First-principles data

Formula & Symmetry & Functional & Remark & Result \\
\hline
Sr2Pb3O8 & C2/m & r²SCAN & - & shortest Pb–O distance 2.16 Å; shortest Sr–O distance 2.47 Å \\
Ba$_4$Au$_3$Sn & Pmm2, No. 25 & r²SCAN & metallic, and in good metals electrons carry most of the heat & Pugh's ductility index (B/G) 2.69; longitudinal sound velocity 2.55 km/s; shear sound velocity 1.27 km/s; Debye sound velocity v$_D$ 1.43 km/s; Debye temperature (Θ$_D$) 130 K; amorphous limit of the lattice thermal conductivity 0.26 W/(m K) \\
RbKReF6 & P-31c & r²SCAN & - & electron density-of-states effective mass 20 m0; effective density of states in the conduction band at room temperature 2.2e+21 cm^-3; energy difference from the first conduction band to the next with the same spin 0.00 eV; separation between E$_c$↑ and E$_c$↓ 1.01 eV; m$_h$* 36 m0; hole DOS mass m$_{dh}$ 17 m0 \\
Ba2HfTaO6 & Fm-3m & r²SCAN & - & bulk modulus K 183 GPa \\
ordered TaW$_{2.5}$Mo$_{0.5}$ & Pbam, No. 55 & r²SCAN & - & bare conduction-electron plasma energy E$_p$ 6.49 eV; smallest eigenvalue of the unscreened plasma frequency tensor 6.20 eV; lowest volume plasmon energy E$_p$ 15.42 eV; negative of the ratio of the real to the imaginary part of the permittivity at 633 nm 0.13; solar absorptivity of the opaque material 37 %; VLT (10 nm film) 21 % \\
NaLiHfF6 & P-31c & r2SCAN shifted to the HSE06 gap & - & ordinary refractive index at 589 nm 1.45; index of refraction for c-polarized light (589 nm) 1.43 \\
FeRu$_2$O$_6$ & P4$_2$/mnm, No. 136 & HSE & - & maximum absolute site-projected moment within Fe spheres 3.97 μ_B; maximum absolute site-projected moment within Ru spheres 1.27 μ_B \\
BaMg$_4$Sn$_2$ & P4$_2$/mnm, No. 136 & r²SCAN & - & Ba-5d N(E$_F$) per eV per Ba atom 0.73; Sn-5s N(E$_F$) per eV per Sn atom 0.030; Sn-5p N(E$_F$) per eV per Sn atom 0.34 \\
NaTlCa$_2$I$_6$ & R3, No. 146 & r2SCAN+rVV10 & - & electric field gradient V$_{zz}$ at Na 0.112 ×10²¹ V/m²; η$_Q$(Na) 0.00; size of the Na NMR quadrupolar coupling C$_Q$ 0.281 MHz; highest nuclear quadrupole resonance frequency of sodium 0.141 MHz; electric field gradient V$_{zz}$ at Tl 4.99 ×10²¹ V/m²; η$_Q$(Tl) 0.00 \\
alpha-Ca$_3$Al$_2$N$_4$ & - & r2SCAN + spin-orbit coupling & - & magnitude of the valence-band spin splitting 0.00 meV; valence-band spin-splitting strength α$_v$ 0.00 eV Å; magnitude of the conduction-band spin splitting 0.00 meV; conduction-band spin-splitting coefficient α 0.00 eV Å \\
C$_{16}$H$_{12}$N$_2$OS & P$\bar{1}$, No. 2 & r2SCAN + spin-orbit coupling & - & magnitude of the valence-band spin splitting 0.00 meV; valence-band spin-splitting strength α$_v$ 0.00 eV Å; magnitude of the conduction-band spin splitting 0.00 meV; conduction-band spin-splitting coefficient α 0.00 eV Å \\
CaCrNiP$_2$ & I$\bar{4}$m2, No. 119 & r²SCAN & - & total magnetic moment per atom 0.39 μB/atom \\